{"formula": "clean NiSi(010) facet (space group No. 62 in the Pnma setting, shortest lattice vector b)", "case": "reaction Ru(EtCp)2 → Ru(EtCp)* + EtCp* (Ru(EtCp)2 = bis(ethylcyclopentadienyl)ruthenium) at a full inhibitor layer of aniline (bound by aniline → C6H6N* + H*; 2.7 per nm²), less one molecule per cell,, 1.13 nm² cell", "xc": "rev-vdW-DF2//r2SCAN+rVV10", "remark": "not checked against measurements; crowded by its periodic images; from a constrained structure, not a true saddle; the slab has a lower form", "activation energy from the adsorbed state [eV]": 1.41}
{"formula": "W (110), bare", "case": "reaction HfCl4 → HfCl3* + Cl* at a full inhibitor layer of phenylphosphonic acid (bound by PhPO3H2 → PC6H6O3* + ½ H2; 2.0 per nm²), 1.48 nm² cell", "xc": "r2SCAN+rVV10", "remark": "not checked against measurements", "apparent barrier (transition state vs. separated reactants) [eV]": -0.86, "activation energy from the adsorbed state [eV]": 0.66, "shift of the transition-state energy by the inhibitor, inhibited less uninhibited surface, each at its best site [eV]": 2.16, "reaction energy with the products still adsorbed, referenced to the separated reactants [eV]": -1.28}
{"formula": "amorphous HfO2 with 6.7 OH per nm²", "case": "reaction ZnEt2 → ZnEt* + Et* (ZnEt2 = diethylzinc), 1.19 nm² cell, gas at 10 Pa", "xc": "transition-state theory on r2SCAN+rVV10", "remark": "this method missed its lab check on sticking probabilities; one patch of a glass that a learned potential made; the product can fall back, so it assumes a further step that takes 1 s; with estimated vibrations", "log₁₀ of the net reaction rate per surface site (s⁻¹) at 150 °C, side reactions ignored": -5.5, "log₁₀ of the net reaction rate per surface site (s⁻¹) at 250 °C, side reactions ignored": -7.1, "log₁₀ of the net reaction rate per surface site (s⁻¹) at 350 °C, side reactions ignored": -8.3, "log₁₀ of the net reaction rate per surface site (s⁻¹) at 450 °C, side reactions ignored": -9.1}
{"formula": "distorted bare cubic TaN(100) surface", "case": "reaction [C2H3O2]* + MoO2Cl2 → Cl* + [C2H3O2]MoO2Cl* at a full inhibitor layer of acetic acid (bound by AcOH → C2H3O2* + ½ H2; 5.2 per nm²), 1.54 nm² cell, gas at 10 Pa", "xc": "transition-state theory on r2SCAN+rVV10", "remark": "not checked against measurements; an unconfirmed saddle; in the adsorbed product the ligand only bridges to the surface; its electronic state is in doubt; the ideal slab's distortion is peculiar to this cell; with estimated vibrations", "log10 of the rate constant of the reverse reaction in s⁻¹ at 400 °C": 8.1}
{"formula": "amorphous Si3N4 with 4.3 NH2 and 4.3 NH per nm²", "case": "reaction [C2H4S2]H* + Ru(EtCp)2 → [C2H4S2]Ru(EtCp)* + EtCpH (Ru(EtCp)2 = bis(ethylcyclopentadienyl)ruthenium) at a full inhibitor layer of 1,2-ethanedithiol (bound by ethanedithiol + NH2* → C2H5S2* + NH3; 3.4 per nm²), less one molecule per cell,, 1.16 nm² cell, gas at 10 Pa", "xc": "transition-state theory on HSE06-D3(BJ)//r2SCAN+rVV10", "remark": "not checked against measurements; its edge-sharing tetrahedra may be unusually reactive; one patch of a glass that a learned potential made; the reference layer relaxed to a lower form; the slab has a lower form; with estimated vibrations", "Ea,des of the gaseous product at 250 °C (Arrhenius) [eV]": 1.86, "log10(k_des/s⁻¹) of the gaseous product at 250 °C": 0.5}
{"formula": "bare Mo(110)", "case": "reaction C2H5O* → C2H4 + OH* at a full inhibitor layer of ethanol (bound by EtOH → C2H5O* + ½ H2; 5.9 per nm²), 1.54 nm² cell", "xc": "RPBE//r2SCAN+rVV10", "remark": "r2SCAN+rVV10 missed its lab check on layers' densities and losses; the reference surface relaxed to a lower form", "activation energy barrier [eV]": 1.28, "max ΔE‡ from a minimum on the path [eV]": 1.71, "reaction energy to the adsorbed products [eV]": 0.58, "reaction energy to the separated products [eV]": 0.36, "desorption energy of the gaseous by-product [eV]": -0.22}
{"formula": "amorphous Al2O3 surface with an OH density of 7.2 nm⁻²", "case": "diethylzinc adsorbed on a full inhibitor layer of (dimethylamino)trimethylsilane (bound by SiMe3(NMe2) + H* → SiC3H9* + C2H7N; 2.7 per nm²), less one molecule per cell,, 1.11 nm² cell, gas at 10 Pa", "xc": "transition-state theory on optB88-vdW//r2SCAN+rVV10", "remark": "not checked against measurements; one patch of a glass that a learned potential made; the slab has a lower form; with estimated vibrations", "log₁₀ of the equilibrium fractional surface coverage of the undissociated molecule at 250 °C, reactions excluded": -2.1}
{"formula": "hydroxylated (0001) surface of wurtzite ZnO with 5.6 bridging OH groups per nm²", "case": "reaction O-H* + Ru(EtCp)2 → O-Ru(EtCp)* + EtCpH (Ru(EtCp)2 = bis(ethylcyclopentadienyl)ruthenium) at a full inhibitor layer of butanethiol (bound by BuSH + OH* → C4H9S* + H2O; 5.5 per nm²), less one molecule per cell,, 1.44 nm² cell", "xc": "HSE06-D3(BJ)//r2SCAN+rVV10", "remark": "not checked against measurements; from a constrained structure, not a true saddle; the polar slab has an unscreened field", "apparent barrier (transition state vs. separated reactants) [eV]": 4.33, "activation energy from the adsorbed state [eV]": 4.89, "shift of the transition-state energy by the inhibitor, inhibited less uninhibited surface, each at its best site [eV]": 3.35}